{"compound": "Ni5O4(AsO4)2", "space_group": "C2", "method": "r2SCAN+U", "cell volume per atom [Å³/atom]": 10.6}
{"compound": "GaGe3Sb", "space_group": "Imma", "method": "r2SCAN+rVV10", "cell volume per atom [Å³/atom]": 25.1}
{"compound": "ScVWO7", "space_group": "P2_13", "method": "r2SCAN+rVV10", "cell volume per atom [Å³/atom]": 17.9}
{"compound": "ZnWN2", "space_group": "P3m1", "method": "r2SCAN", "cell volume per atom [Å³/atom]": 10.2}
{"compound": "CaMn3Ge", "space_group": "C2", "method": "r2SCAN", "cell volume per atom [Å³/atom]": 18.8}
{"compound": "La5Al12", "space_group": "I-4m2", "method": "r2SCAN", "cell volume per atom [Å³/atom]": 24.3}
{"compound": "Ni2CuC2", "space_group": "R-3m", "method": "r2SCAN+rVV10", "cell volume per atom [Å³/atom]": 9.4}
{"compound": "TiCoH3", "space_group": "Cmcm", "method": "r2SCAN", "cell volume per atom [Å³/atom]": 6.8}
{"compound": "Tl5Si2", "space_group": "P2/m", "system": "spin-restricted", "method": "r2SCAN", "cell volume per atom [Å³/atom]": 27.5}
{"compound": "Zn4BeO5", "space_group": "P2_1", "method": "r2SCAN", "cell volume per atom [Å³/atom]": 10.6}
{"compound": "VRhGe", "space_group": "Pnma", "method": "r2SCAN", "cell volume per atom [Å³/atom]": 14.6}
{"compound": "TaMoFe4Al2", "space_group": "P4/mmm", "method": "r2SCAN", "cell volume per atom [Å³/atom]": 13.1}